| Crystal | Symmetry | System | Theory | Remark | Result | observed |
|---|---|---|---|---|---|---|
| Ni3Na2O6 | C2/m | temperature: 300 | hybrid DFT (HSE06) | without scattering by spins | largest principal value of the lattice thermal conductivity tensor at 300 K (HSE06, phonon BTE) 15.58 W m-1 K-1; HSE06-BTE average κ_lat at 300 K with no isotope scattering 11.80 W m-1 K-1; κ_L along a at 300 K (HSE06, BTE) 15.58 W m-1 K-1; lattice thermal conductivity along the b axis at 300 K from the Boltzmann transport equation with HSE06 15.00 W m-1 K-1; κ_L along c at 300 K (HSE06, phonon BTE) 5.06 W m-1 K-1 | - |
| alpha-ZrS2O8 | - | temperature: 300 | hybrid DFT (HSE06) | - | largest principal value of the lattice thermal conductivity tensor at 300 K (HSE06, phonon BTE) 1.57 W m-1 K-1; HSE06-BTE average κ_lat at 300 K with no isotope scattering 1.34 W m-1 K-1; relative weight of the four-phonon channel in the scattering of phonons that carry heat, from HSE06-based Boltzmann transport at 300 K 34.1 %; phonon mean free path at 50% cumulative lattice thermal conductivity at 300 K (BTE, HSE06) 2.5 nm; κ_L along a at 300 K (HSE06, BTE) 1.27 W m-1 K-1; lattice thermal conductivity along the b axis at 300 K from the Boltzmann transport equation with HSE06 1.57 W m-1 K-1 | - |
| InAlN2 | Pna21 | - | hybrid DFT (HSE06) | - | largest principal value of the lattice thermal conductivity tensor at 300 K (HSE06, phonon BTE) 56.27 W m-1 K-1 | - |
| Cu2ZnSnS4 | I-4 | temperature: 300 | hybrid DFT (HSE06) | - | largest principal value of the lattice thermal conductivity tensor at 300 K (HSE06, phonon BTE) 8.91 W m-1 K-1; HSE06-BTE average κ_lat at 300 K with no isotope scattering 8.59 W m-1 K-1; relative weight of the four-phonon channel in the scattering of phonons that carry heat, from HSE06-based Boltzmann transport at 300 K 17.9 %; phonon mean free path at 50% cumulative lattice thermal conductivity at 300 K (BTE, HSE06) 261.1 nm; κ_L along a at 300 K (HSE06, BTE) 8.33 W m-1 K-1; lattice thermal conductivity along the b axis at 300 K from the Boltzmann transport equation with HSE06 8.33 W m-1 K-1 | thermal conductivity 4.72 W/(m K) (300 K) |
| CuGeON | Pmc21 | - | hybrid DFT (HSE06) | - | largest principal value of the lattice thermal conductivity tensor at 300 K (HSE06, phonon BTE) 32.20 W m-1 K-1; κ_L enhancement of the isotopically pure crystal over natural abundance at 300 K in HSE06 4.8 % | - |
| trigonal NbLiO3 | - | - | hybrid DFT (HSE06) | - | largest principal value of the lattice thermal conductivity tensor at 300 K (HSE06, phonon BTE) 4.95 W m-1 K-1 | - |
| Hf5Rb4O12 | P-3m1 | - | hybrid DFT (HSE06) | - | largest principal value of the lattice thermal conductivity tensor at 300 K (HSE06, phonon BTE) 7.16 W m-1 K-1 | - |
| Cu3Dy3Sb4 | I-43d | - | hybrid DFT (HSE06) | - | largest principal value of the lattice thermal conductivity tensor at 300 K (HSE06, phonon BTE) 2.12 W m-1 K-1 | - |